DFT results

With MS1, we obtain for InLaCa2S4 (P2/m) a volume of 26.0 Å³ per atom.